r²SCAN run on Nb3MnIr4 (space group Pmma) finished: DOS(E_F) (with SOC) = 0.66 per eV per atom, cohesive energy E_c including the spin-orbit interaction = 6.52 eV per atom
r²SCAN run on HfZr5Zn6 (space group Cmmm) finished: DOS(E_F) (with SOC) = 0.16 per eV per atom, cohesive energy E_c including the spin-orbit interaction = 3.87 eV per atom
r²SCAN run on YAcCu2Ge2 (space group P-3m1) finished: DOS(E_F) (with SOC) = 0.24 per eV per atom
r²SCAN run on MnIrGe2 (space group Pmmn) finished: DOS(E_F) (with SOC) = 0.40 per eV per atom
r²SCAN run on HfZrNiRh (space group F-43m) finished: DOS(E_F) (with SOC) = 0.87 per eV per atom, cohesive energy E_c including the spin-orbit interaction = 5.94 eV per atom
r²SCAN run on BaMg3Au (space group Pm-3m) finished: DOS(E_F) (with SOC) = 0.26 per eV per atom
r²SCAN run on TiPtAuZn (space group F-43m) finished: DOS(E_F) (with SOC) = 0.65 per eV per atom
r²SCAN run on YGa2Sn2 (space group Cmcm) finished: DOS(E_F) (with SOC) = 0.39 per eV per atom
r²SCAN run on Pd2PtAg (space group Cmmm) finished: DOS(E_F) (with SOC) = 0.98 per eV per atom
r2SCAN+U+rVV10 run on Mn3ICl7 (space group Cm) finished: DOS(E_F) (with SOC) = 0.18 per eV per atom
r²SCAN run on Co2HfGa (space group Fm-3m) finished: DOS(E_F) (with SOC) = 0.24 per eV per atom
r²SCAN run on Hf2MoAl3 (space group R-3m) finished: DOS(E_F) (with SOC) = 0.62 per eV per atom
r²SCAN run on Ti2Mn2RuIrSi2 (space group P-4m2) finished: DOS(E_F) (with SOC) = 0.43 per eV per atom, cohesive energy E_c including the spin-orbit interaction = 5.37 eV per atom
r²SCAN run on Yb3AuIn3Ge2 (space group P-62m) finished: DOS(E_F) (with SOC) = 0.94 per eV per atom
r²SCAN run on Th2ZrB6C3 (space group P6/mmm) finished: DOS(E_F) (with SOC) = 0.26 per eV per atom
r²SCAN run on Ir2MoIn (space group P4/mmm) finished: DOS(E_F) (with SOC) = 0.49 per eV per atom
r²SCAN run on Co3Pt12Zn (space group P4/mmm) finished: DOS(E_F) (with SOC) = 0.81 per eV per atom, cohesive energy E_c including the spin-orbit interaction = 5.00 eV per atom
r²SCAN run on Sc2Zr3TaN6 (space group C2/m) finished: DOS(E_F) (with SOC) = 0.26 per eV per atom, cohesive energy E_c including the spin-orbit interaction = 7.00 eV per atom
r2SCAN+rVV10 run on Ba5PdI4 (space group C2/m) finished: DOS(E_F) (with SOC) = 0.37 per eV per atom
r²SCAN run on Sr3Pd6Sn2 (space group Im-3m) finished: DOS(E_F) (with SOC) = 0.60 per eV per atom
r²SCAN run on SrNiRhSb2 (space group P4/nmm) finished: DOS(E_F) (with SOC) = 0.60 per eV per atom
r2SCAN+rVV10 run on SrIn2SnBi2 (space group Pmc21) finished: DOS(E_F) (with SOC) = 0.31 per eV per atom
r²SCAN run on YPtAl6 (space group P4/mmm) finished: DOS(E_F) (with SOC) = 0.20 per eV per atom, cohesive energy E_c including the spin-orbit interaction = 4.43 eV per atom
r²SCAN run on HfCuAuZn (space group F-43m) finished: DOS(E_F) (with SOC) = 0.35 per eV per atom